{"formula": "gaseous BBr", "case": "name: boron monobromide", "xc": "G0W0@ωB97X-D3(BJ)//ωB97X-D3(BJ)", "remark": "not checked against measurements", "binding energy of occupied level 4 counted down from the HOMO, degenerate levels counted once [eV]": 25.6}